Calculated properties

According to PBEsol on HSE06 geometries, Ga on Hf's site next to W on Hf's site in HfZrO4 (Pc) (polar orthorhombic phase, Hf and Zr in alternate (001) planes, charge -2, spin 3/2, about C1 symmetry, nucleus: W with 6 O at 2.05 to 2.20 Å, part of the defect and with the most spin) (remark: transition-metal guests' couplings missed their lab check; much of the isotropic part may be the PAW potential's error; the PAW potential made test molecules' isotropic parts too large; the orbital term is left out, and may be large; the isotropic part lacks core polarization) has an isotropic ¹⁸³W hyperfine coupling a of -73.5 MHz.